AgGaSSe in Cc, #9, electrons in the conduction band
functional: r2SCAN with spin–orbit coupling
Seebeck coefficient at 300 K (doping 1e+18 per cm³): -248 μV/K
Seebeck coefficient at 300 K (doping 1e+19 per cm³): -91 μV/K
Seebeck coefficient at 300 K (doping 1e+20 per cm³): -25 μV/K

MgIn2Se2S2 in R-3m, holes
functional: r2SCAN with spin–orbit coupling
Seebeck coefficient at 300 K (doping 1e+18 per cm³): 702 μV/K
Seebeck coefficient at 300 K (doping 1e+19 per cm³): 504 μV/K
Seebeck coefficient at 300 K (doping 1e+20 per cm³): 311 μV/K
Seebeck coefficient at 300 K (doping 1e+21 per cm³): 128 μV/K

AgAuP3 in C2/m, holes
functional: r2SCAN with spin–orbit coupling
remark: The undoped crystal's own electrons and holes change the coefficient by 10 μV/K or more up to 10¹⁸ per cm³ at 300 K, up to 10¹⁹ at 600 K and up to 10²⁰ at 900 K, and the second set's often at heavier doping and lower temperature too. Those values, of which some even have their sign reversed, hang on the gap, and on giving electrons and holes the same relaxation time. r2SCAN usually makes a gap too narrow. HSE06 gives these bands a gap of 0.56 eV
Seebeck coefficient at 300 K (doping 1e+18 per cm³): 328 μV/K
Seebeck coefficient at 300 K (doping 1e+19 per cm³): 202 μV/K
Seebeck coefficient at 300 K (doping 1e+20 per cm³): 67 μV/K
Seebeck coefficient at 300 K (doping 1e+21 per cm³): 27 μV/K

Cu2GeS4Sr in P3221, #154, hole transport
functional: r2SCAN with spin–orbit coupling
Seebeck coefficient at 300 K (doping 1e+18 per cm³): 514 μV/K
Seebeck coefficient at 300 K (doping 1e+19 per cm³): 320 μV/K
Seebeck coefficient at 300 K (doping 1e+20 per cm³): 146 μV/K
Seebeck coefficient at 300 K (doping 1e+21 per cm³): 48 μV/K

CsO8P2Sb in P-3, #147, hole transport
functional: r2SCAN with spin–orbit coupling
Seebeck coefficient at 300 K (doping 1e+18 per cm³): 734 μV/K
Seebeck coefficient at 300 K (doping 1e+19 per cm³): 536 μV/K
Seebeck coefficient at 300 K (doping 1e+20 per cm³): 341 μV/K
Seebeck coefficient at 300 K (doping 1e+21 per cm³): 162 μV/K

IrSbSe4 in C2/m, electrons
functional: HSE06 with spin–orbit coupling
Seebeck coefficient at 300 K (doping 1e+18 per cm³): -610 μV/K
Seebeck coefficient at 300 K (doping 1e+19 per cm³): -416 μV/K
Seebeck coefficient at 300 K (doping 1e+20 per cm³): -243 μV/K
Seebeck coefficient at 300 K (doping 1e+21 per cm³): -93 μV/K

magnesium metaborate in C2/c, #15, electrons in the conduction band
functional: r2SCAN with spin–orbit coupling
Seebeck coefficient at 300 K (doping 1e+18 per cm³): -423 μV/K
Seebeck coefficient at 300 K (doping 1e+19 per cm³): -231 μV/K
Seebeck coefficient at 300 K (doping 1e+20 per cm³): -79 μV/K

Sr3Al2Ge4 in C2/m, electrons
functional: r2SCAN with spin–orbit coupling
remark: The undoped crystal's own electrons and holes change the coefficient by 10 μV/K or more up to 10¹⁹ per cm³ at 300 K, up to 10²⁰ at 600 K and up to 10²⁰ at 900 K, and the second set's often at heavier doping and lower temperature too. Those values, of which some even have their sign reversed, hang on the overlap, and on giving electrons and holes the same relaxation time. r2SCAN can close a real gap. HSE06 gives these bands no gap
Seebeck coefficient at 300 K (doping 1e+18 per cm³): 1 μV/K
Seebeck coefficient at 300 K (doping 1e+19 per cm³): -18 μV/K
Seebeck coefficient at 300 K (doping 1e+20 per cm³): -56 μV/K
Seebeck coefficient at 300 K (doping 1e+21 per cm³): -49 μV/K

Bi2Li3Y in P-3m1, #164, hole transport
functional: r2SCAN with spin–orbit coupling
remark: The undoped crystal's own electrons and holes change the coefficient by 10 μV/K or more up to 10²⁰ per cm³ at 300 K, up to 10²⁰ at 600 K and up to 10²⁰ at 900 K, and the second set's often at heavier doping and lower temperature too. Those values, of which some even have their sign reversed, hang on the overlap, and on giving electrons and holes the same relaxation time. r2SCAN can close a real gap. HSE06 gives these bands no gap
Seebeck coefficient at 300 K (doping 1e+18 per cm³): -18 μV/K
Seebeck coefficient at 300 K (doping 1e+19 per cm³): -17 μV/K
Seebeck coefficient at 300 K (doping 1e+20 per cm³): -7 μV/K
Seebeck coefficient at 300 K (doping 1e+21 per cm³): 15 μV/K

strontium yttrate in Cmcm, #63, hole transport
functional: HSE06 with spin–orbit coupling
Seebeck coefficient at 300 K (doping 1e+18 per cm³): 700 μV/K
Seebeck coefficient at 300 K (doping 1e+19 per cm³): 502 μV/K
Seebeck coefficient at 300 K (doping 1e+20 per cm³): 305 μV/K
Seebeck coefficient at 300 K (doping 1e+21 per cm³): 127 μV/K

ordered Mg0.8Hg0.2S in R3m, #160, hole transport
functional: HSE06 with spin–orbit coupling
Seebeck coefficient at 300 K (doping 1e+18 per cm³): 565 μV/K
Seebeck coefficient at 300 K (doping 1e+19 per cm³): 366 μV/K
Seebeck coefficient at 300 K (doping 1e+20 per cm³): 165 μV/K
Seebeck coefficient at 300 K (doping 1e+21 per cm³): 23 μV/K

magnesium telluride in F-43m, #216, hole transport
functional: HSE06 with spin–orbit coupling
Seebeck coefficient at 300 K (doping 1e+18 per cm³): 543 μV/K
Seebeck coefficient at 300 K (doping 1e+19 per cm³): 346 μV/K
Seebeck coefficient at 300 K (doping 1e+20 per cm³): 164 μV/K
Seebeck coefficient at 300 K (doping 1e+21 per cm³): 51 μV/K

Cd2OS in I-42d, #122, electrons in the conduction band
functional: r2SCAN with spin–orbit coupling
remark: The undoped crystal's own electrons and holes change the coefficient by 10 μV/K or more up to 10¹⁸ per cm³ at 900 K, and the second set's often at heavier doping and lower temperature too. Those values hang on the gap, and on giving electrons and holes the same relaxation time. r2SCAN usually makes a gap too narrow. HSE06 gives these bands a gap of 1.33 eV
Seebeck coefficient at 300 K (doping 1e+18 per cm³): -220 μV/K
Seebeck coefficient at 300 K (doping 1e+19 per cm³): -77 μV/K
Seebeck coefficient at 300 K (doping 1e+20 per cm³): -24 μV/K

Ca3Pb in Pm-3m, #221, hole transport
functional: r2SCAN with spin–orbit coupling
remark: The undoped crystal's own electrons and holes change the coefficient by 10 μV/K or more up to 10²⁰ per cm³ at 300 K, up to 10²¹ at 600 K and up to 10²¹ at 900 K, and the second set's often at heavier doping and lower temperature too. Those values, of which some even have their sign reversed, hang on the overlap, and on giving electrons and holes the same relaxation time. r2SCAN can close a real gap. HSE06 gives these bands no gap
Seebeck coefficient at 300 K (doping 1e+18 per cm³): -15 μV/K
Seebeck coefficient at 300 K (doping 1e+19 per cm³): -14 μV/K
Seebeck coefficient at 300 K (doping 1e+20 per cm³): -9 μV/K
Seebeck coefficient at 300 K (doping 1e+21 per cm³): 61 μV/K

pyrochlore-type scandium pyrosilicate, hole transport
functional: HSE06 with spin–orbit coupling
Seebeck coefficient at 300 K (doping 1e+18 per cm³): 760 μV/K
Seebeck coefficient at 300 K (doping 1e+19 per cm³): 562 μV/K
Seebeck coefficient at 300 K (doping 1e+20 per cm³): 364 μV/K
Seebeck coefficient at 300 K (doping 1e+21 per cm³): 173 μV/K

strontium hafnium oxide in R-3c, #167, electrons in the conduction band
functional: HSE06 with spin–orbit coupling
Seebeck coefficient at 300 K (doping 1e+18 per cm³): -452 μV/K
Seebeck coefficient at 300 K (doping 1e+19 per cm³): -262 μV/K
Seebeck coefficient at 300 K (doping 1e+20 per cm³): -124 μV/K
Seebeck coefficient at 300 K (doping 1e+21 per cm³): -48 μV/K

ordered Hg0.5Cd0.5Te in Cm, #8, electrons in the conduction band
functional: r2SCAN with spin–orbit coupling
remark: The undoped crystal's own electrons and holes change the coefficient by 10 μV/K or more up to 10¹⁸ per cm³ at 600 K and up to 10¹⁸ at 900 K, and the second set's often at heavier doping and lower temperature too. Those values hang on the gap, and on giving electrons and holes the same relaxation time. r2SCAN usually makes a gap too narrow. HSE06 gives these bands a gap of 0.45 eV
Seebeck coefficient at 300 K (doping 1e+18 per cm³): -91 μV/K
Seebeck coefficient at 300 K (doping 1e+19 per cm³): -39 μV/K

Cu2NaNbS4 in Ama2, #40, hole transport
functional: r2SCAN with spin–orbit coupling
Seebeck coefficient at 300 K (doping 1e+18 per cm³): 680 μV/K
Seebeck coefficient at 300 K (doping 1e+19 per cm³): 482 μV/K
Seebeck coefficient at 300 K (doping 1e+20 per cm³): 289 μV/K
Seebeck coefficient at 300 K (doping 1e+21 per cm³): 116 μV/K

lithium zinc nitride in F-43m, #216, electrons in the conduction band
functional: r2SCAN with spin–orbit coupling
Seebeck coefficient at 300 K (doping 1e+18 per cm³): -250 μV/K
Seebeck coefficient at 300 K (doping 1e+19 per cm³): -93 μV/K
Seebeck coefficient at 300 K (doping 1e+20 per cm³): -27 μV/K

thorium nitride chloride in P4/nmm, #129, electrons in the conduction band
functional: r2SCAN with spin–orbit coupling
Seebeck coefficient at 300 K (doping 1e+18 per cm³): -450 μV/K
Seebeck coefficient at 300 K (doping 1e+19 per cm³): -257 μV/K
Seebeck coefficient at 300 K (doping 1e+20 per cm³): -94 μV/K
Seebeck coefficient at 300 K (doping 1e+21 per cm³): -22 μV/K

pyrite-type platinum diphosphide, electrons in the conduction band
functional: HSE06 with spin–orbit coupling
Seebeck coefficient at 300 K (doping 1e+18 per cm³): -468 μV/K
Seebeck coefficient at 300 K (doping 1e+19 per cm³): -282 μV/K
Seebeck coefficient at 300 K (doping 1e+20 per cm³): -161 μV/K
Seebeck coefficient at 300 K (doping 1e+21 per cm³): -95 μV/K

CuRhS2 in R-3m, #166, hole transport
functional: r2SCAN with spin–orbit coupling
remark: The undoped crystal's own electrons and holes change the coefficient by 10 μV/K or more up to 10¹⁸ per cm³ at 600 K and up to 10¹⁹ at 900 K, and the second set's often at heavier doping and lower temperature too. Those values, of which some even have their sign reversed, hang on the gap, and on giving electrons and holes the same relaxation time. r2SCAN usually makes a gap too narrow. HSE06 gives these bands a gap of 1.65 eV
Seebeck coefficient at 300 K (doping 1e+18 per cm³): 708 μV/K
Seebeck coefficient at 300 K (doping 1e+19 per cm³): 510 μV/K
Seebeck coefficient at 300 K (doping 1e+20 per cm³): 312 μV/K
Seebeck coefficient at 300 K (doping 1e+21 per cm³): 117 μV/K

ordered CdSe0.25S0.75 in R3m, #160, hole transport
functional: HSE06 with spin–orbit coupling
Seebeck coefficient at 300 K (doping 1e+18 per cm³): 449 μV/K
Seebeck coefficient at 300 K (doping 1e+19 per cm³): 252 μV/K
Seebeck coefficient at 300 K (doping 1e+20 per cm³): 78 μV/K
Seebeck coefficient at 300 K (doping 1e+21 per cm³): 33 μV/K

strontium zinc tungstate in Fm-3m, #225, hole transport
functional: r2SCAN with spin–orbit coupling
Seebeck coefficient at 300 K (doping 1e+18 per cm³): 664 μV/K
Seebeck coefficient at 300 K (doping 1e+19 per cm³): 468 μV/K
Seebeck coefficient at 300 K (doping 1e+20 per cm³): 284 μV/K
Seebeck coefficient at 300 K (doping 1e+21 per cm³): 130 μV/K